Computed values

Q: What does r2SCAN give for Ti3CN2(100) (C2/m, monoclinic) (4.5 Å film)?
A: The average DOS within approximately ±0.2 eV of the Fermi level is 0.404 states/eV per atom.

Task: estimate the rev-vdW-DF2 result for the (010) surface of V2NbTa2C5 (Immm) (6.6 Å film).
Answer: average DOS within approximately ±0.2 eV of the Fermi level 0.474 states/eV per atom

Task: estimate the revPBE result for full-Heusler FeCo2Ge (remark: doubtful).
Answer: average DOS within approximately ±0.2 eV of the Fermi level 0.736 states/eV per atom and spin polarization near the Fermi level -49.71 %

Q: What does MS2 give for Sn4Cu(110) (Ccce, orthorhombic) (11.1 Å film)?
A: The average DOS within approximately ±0.2 eV of the Fermi level is 0.461 states/eV per atom.

Q: What does PBE give for CdAg5Mg4(110) (P4/mmm, tetragonal) (9.5 Å film) (remark: doubtful)?
A: The average DOS within approximately ±0.2 eV of the Fermi level is 0.373 states/eV per atom.

Task: estimate the PBEsol result for Zr2HfN3(10-10) (P-3m1, trigonal) (5.5 Å film).
Answer: average DOS within approximately ±0.2 eV of the Fermi level 0.502 states/eV per atom

Task: estimate the PBEsol result for the (11-20) surface of CoNi2Si6 (P-3m1) (7.5 Å film) (remark: doubtful).
Answer: average DOS within approximately ±0.2 eV of the Fermi level 0.237 states/eV per atom

Q: What does r2SCAN give for WHfO4(100) (Cmmm, orthorhombic) (10.2 Å film)?
A: The average DOS within approximately ±0.2 eV of the Fermi level is 0.433 states/eV per atom.

Q: What does PBE+D3(BJ) give for a 2D sheet of Sn2Zr2SSe7 (Cm, monoclinic) (1 layer)?
A: The average DOS within approximately ±0.2 eV of the Fermi level is 0.188 states/eV per atom.

Q: What does PBEsol give for the (11-20) surface of BeGePAs (R3m) (5.6 Å film)?
A: The average DOS within approximately ±0.2 eV of the Fermi level is 0.268 states/eV per atom.

Q: What does r2SCAN give for VIr3 (I4/mmm)?
A: The average DOS within approximately ±0.2 eV of the Fermi level is 0.669 states/eV per atom and the mean magnitude of the group velocity on the Fermi surface is 4.385 10⁵ m/s.

Q: What does r2SCAN give for Al2GaScP4(110) (P4/mmm, tetragonal) (10.3 Å film)?
A: The average DOS within approximately ±0.2 eV of the Fermi level is 0.278 states/eV per atom.

Task: estimate the RPBE result for Li2F(11-20) (P-3m1, trigonal) (4.3 Å film).
Answer: average DOS within approximately ±0.2 eV of the Fermi level 0.246 states/eV per atom

Q: What does PW91 give for Sn2Au2CuAg(100) (Immm, orthorhombic) (8.1 Å film)?
A: The average DOS within approximately ±0.2 eV of the Fermi level is 0.314 states/eV per atom.

Task: estimate the LDA result for orthorhombic NiGe(010) (5.1 Å film).
Answer: average DOS within approximately ±0.2 eV of the Fermi level 0.461 states/eV per atom

Task: estimate the rev-vdW-DF2 result for L10 PtPd(110) (5.8 Å film).
Answer: average DOS within approximately ±0.2 eV of the Fermi level 1.946 states/eV per atom